C diffusion along the Σ13 (431)[-111] symmetric tilt grain boundary in fcc Cu was studied in RPBE (remark: the same calculation in r2SCAN missed its lab check), where its relative energy of substitutional C, referenced to the most stable C state there equals 0.00 eV and its relative energy of interstitial C, referenced to the most stable C state there equals 0.01 eV.
Within PBEsol, C diffusion along the Σ9 (221)[1-10] symmetric tilt grain boundary in fcc Au (remark: the same calculation in r2SCAN missed its lab check) is found to have a relative energy of substitutional C, referenced to the most stable C state there of 0.33 eV and a relative energy of interstitial C, referenced to the most stable C state there of 0.00 eV.
C diffusion along the coincidence interface of Ru(0001) with N-terminated WC-type TaN(0001) (16:13 coincidence cell, rotation angle 13.9°, TaN strained by 2.2% and 2.2%) was studied in r²SCAN (remark: this method missed its lab check; an idealized interface), where its relative energy of substitutional C, referenced to the most stable C state there equals 0.47 eV and its relative energy of interstitial C, referenced to the most stable C state there equals 0.00 eV.